Compound	Symmetry	Case	Theory	Result
Sr4ZrN4	P-1	(101) surface plane	r2SCAN meta-GGA	surface formation energy 0.88 J/m2
BaLu2O4	Cmcm	-	r2SCAN meta-GGA	G 66 GPa; elastic modulus 170 GPa
bixbyite indium sesquioxide	-	-	r2SCANh	net spin moment 0.00 μ_B/atom
Hf4C3N	R-3m	-	DFT (PBEsol)	net spin moment 0.00 μ_B/atom
Ba6SnNb4O18	R-3m	-	HSE06 hybrid DFT	calculated direct gap Eg^dir 4.76 eV
perovskite calcium hafnium sulfide	-	-	r2SCAN meta-GGA	cell volume per atom 21.9 Å3/atom
Ni5Ge3	C2/c	Cl_i	r2SCAN meta-GGA	partial atomic volume of a single added Cl atom 26.8 Å^3; change in the cell's net magnetic moment due to a single chlorine interstitial 0.00 μB
Sr2CaIrO6	P21/c	neutral O vacancy, O-rich	r2SCAN meta-GGA	formation energy 3.34 eV
calcium pyrotantalate (Ca2Ta2O7)	Fd-3m	P_i	the study of a defect (r2SCAN, against HSE06's band edges)	defect formation energy at mid-gap under the most favorable growth conditions 3.72 eV; interstitial formation energy at mid-gap (elemental reference) 3.34 eV
PbCu2SiS4	P3221	-	r2SCAN, averaged at 300 K, over all directions	direction-averaged hole mass 1.25 mₑ
ZrFe6Ge6	P6/mmm	-	r2SCAN meta-GGA	heat of formation -0.21 eV atom⁻¹
La8Bi3Sb3	C2	-	r2SCAN meta-GGA	bulk elastic modulus 46 GPa